Computed values

According to r2SCAN meta-GGA, the point defect Pt$_{\mathrm{Au}}$ in Hf$_3$Co$_2$Au$_3$ intermetallic [P$\bar{6}$2m] (1 out of 9) has a lattice constant a of 6.959 Å, a lattice constant c of 3.183 Å, a mean distance from the doped site to its 12 nearest neighbours of 2.911 Å and a change in volume per atom of -0.636 %.
At the BEEF-vdW level, the tantalum vanadium germanide TaVGe [Imma] shows a density of states within about 0.4 eV of the Fermi level of 0.759 states/eV per atom.
At the SevenNet-l3i5 (machine-learned potential) level, the (001) surface of LaIrIn2 [Cmcm] (8.1 Å film) shows a surface energy of 0.7 J/m².
According to GGA-PBEsol, the manganese gallium germanide MnGaGe [I4/mmm] has an elastic constant C13 of 79.32 GPa, an elastic constant C33 of 260.5 GPa, an elastic constant C44 of 83.96 GPa, a largest spin moment on one atom of 1.754 μB, a Poisson's ratio (Hill average) of 0.282 and a longitudinal speed of sound in a polycrystal of 5.417 km/s. Experiment gives MnGaGe (Cu2Sb type, P4/nmm) an ordered moment of 1.66 μB (for Mn, M(I) site).
According to DFT-LDA, a (10-11) film of CoPt$_4$ intermetallic (slab thickness ca. 7 Å, Miller indices {733} in the underlying cubic lattice, Ir substitution at the outermost Pt positions) has a magnetic moment of 0.5 μB per atom.
At the PET-OMAD-S (machine-learned potential) level, Pd3AsSe [C2/m] shows a volume of 18 Å³ per atom.
At the HSE06 hybrid DFT level, the (010) face of cesium calcium cadmium sulfide Cs$_2$CaCd$_2$S$_4$ [C2/m] (film 8.4 angstroms in thickness) shows a computed band gap of 2.4 eV.
At the SevenNet-l3i5 (machine-learned potential) level, the neutral point defect Ge$_{\mathrm{V}}$ (6-fold site) in vanadium gallium germanide V$_5$GaGe$_2$ [C2/c] (32-atom simulation cell, with respect to the elemental phases) shows a formation energy of 1.0 eV.
At the rVV10 level, the scandium selenide ScSe$_2$ [P$\bar{1}$] shows a hole mass (harmonic mean over directions) of 0.361 m_e.
At the HSE06 hybrid DFT level, the (11-20) surface of TiNbNi2Zn2 [P-3m1] (8.5 Å film) (remark: doubtful: it includes the strain energy of another functional's geometry) shows a surface energy of 2.2 J/m².
At the HISS level, the (101) face of Zr$_4$Ag intermetallic [I4/mmm] (film 9.4 angstroms in thickness) shows a work function of 3.3 eV.
According to GGA-PBEsol, the neutral point defect H$_{\mathrm{i}}$ in BK$_2$LiO$_3$ [C2] (28 atoms/cell) has a net spin moment of the cell of 0.998 μB and a largest spin moment on one atom of 0.082 μB.
At the r2SCAN meta-GGA level, the (110) face of barium scandium gold sulfide BaScAuS$_3$ [Cmcm] (film 7.6 angstroms in thickness) shows an electron affinity of 3.2 eV.
At the r2SCAN meta-GGA level, the neutral point defect C$_{\mathrm{i}}$ in hafnium titanium carbide HfTi$_3$C$_2$ [P6$_3$/mmc] (48 atoms/cell) (remark: doubtful: the cells may differ in a second way, such as a distortion that only some of them made, so their differences needn't come from the stated change) shows a largest shift of a host atom of 1.633 Å.
At the r2SCAN meta-GGA level, AgZn$_4$ intermetallic [I4/mmm] shows a volume of 15 Å³ per atom.
At the GGA-PBEsol level, a neutral B interstitial in NbMnAu2 [P4/mmm] (32-atom cell, from the pure elements) shows a formation energy of 1.0 eV.